Formula & Symmetry & System & Method & Remark & Result \\
\hline
WNb$_{2}$TaTe$_{8}$ & Imm2 & - & r2SCAN-L & doubtful: it includes the strain energy of another functional's geometry & formation energy -0.36 eV/atom \\
AuPtBa$_{4}$ & C2/m & - & r2SCAN+rVV10 & - & volume 46.6 Å³/atom \\
Bi$_{4}$Sc$_{2}$Ba$_{3}$ & C2/m & +0.75% biaxial strain in the (100) plane & PBEsol & - & volume 37.9 Å³/atom \\
Ni$_{3}$Co$_{2}$ & Immm & - & BEEF-vdW & doubtful & net magnetic moment 1.05 μB/atom \\
BaKAs & F$\bar{4}$3m & - & SOGGA & doubtful & static dielectric constant 10.5 \\
AuNiBa$_{6}$ & P$\bar{3}$1c & +1.5% shear strain between [1-100] and [0001] & PBEsol & - & density of states within about 0.4 eV of the Fermi level 0.920 states/eV per atom; energy relative to the unstrained cell 0.267 meV/atom; shear stress 0.122 GPa \\
Mg$_{4}$KSb$_{3}$ & R$\bar{3}$m & - & WC & - & theoretical smallest direct gap 0.736 eV \\
SnHf$_{3}$S$_{5}$Te$_{3}$ & P3m1 & - & PET-OMat-S (machine-learned potential) & doubtful: it includes the strain energy of another functional's geometry & formation energy -1.02 eV/atom \\